Simulation summary

We ran r2SCAN on B solute at the Σ11 (332)/[11̄0] symmetrical tilt grain boundary of bcc Mo (1 solute atom per 0.93 nm²) (remark: this method missed its lab check) and found that its segregation energy from an interstitial site in bulk Mo (negative if bound) (most stable site) is -2.35 eV.